r2SCAN run on CdTiO3 [Pmc21], Al substituting for Cd (site 1 of 2), 1 in 8 finished: ⟨d⟩ from the doped site to its 8 NNs = 2.351 angstrom, relative change in mean atomic volume = -1.429 %
PBEsol run on Ba2BiNbO6 [C2/c], Pb incorporated on the Ba sublattice (site 2 of 2), 1 in 8 (remark: doubtful: the result may have an error that comes from the set-up or the analysis) finished: ⟨d⟩ from the doped site to its 8 NNs = 2.821 angstrom
PBEsol run on D03 Fe3Ge, Ag incorporated on the Fe sublattice (next to 4 Fe and 4 Ge), 16.7% Ag finished: ⟨d⟩ from the doped site to its 8 NNs = 2.629 angstrom, relative change in mean atomic volume = 9.171 %
r2SCAN run on two-layer pseudowollastonite (CaSiO3), Cu incorporated on the Ca sublattice (site 2 of 2), 1 in 6 (remark: doubtful: the result may have an error that comes from the set-up or the analysis) finished: ⟨d⟩ from the doped site to its 8 NNs = 2.546 angstrom